First-principles data

* As3 In5 Sb2(1 0 0) surface in I-4m2, slab thickness = 8.9 Å: PBE+D4 electron affinity 3.95 eV